Simulation summary

Compound, Case, Theory, Remark, Energy relative to the polar orthorhombic Pca2_1 phase [meV per formula unit]
"aluminum and gallium co-doped monoclinic Hf0.5Zr0.5O2 (P21/c) on 3.12% and 3.12% of cation sites respectively, with 1.56% of O sites vacant for charge compensation", "cell and ions relaxed to zero stress, single Hf15Zr15AlGaO63 SQS cell", r2SCAN, not checked against measurements, -53.2